- parallel bilayer of GaSe-type GaTe sliding from AbbA BccB to AbbA CaaC stacking, stacking notation starts at the bottom, capitals mark anions: r²SCAN+rVV10 in-plane lattice constant held at the single-layer value 4.064 Å
- amorphous In-Ga-Zn oxide (In:Ga:Zn = 1:3:2), Ga atom (bonded to 4 O; 3.57 Å from the defect) at an O vacancy holding two H (charge +2; as one H on metal and a hydroxyl; the missing O was bonded to 1 Ga and 3 Zn; nearest metals Zn at 1.8 Å, Zn at 1.9 Å, Ga at 2.2 Å, Zn at 2.9 Å and Ga at 3.3 Å): r2SCAN (remark: such values missed their lab check; a learned potential made the glass; the sign means little, as η is near 1) NQCC C_Q for Ga-71 -19.3 MHz, asymmetry ηQ of the quadrupole coupling tensor 0.98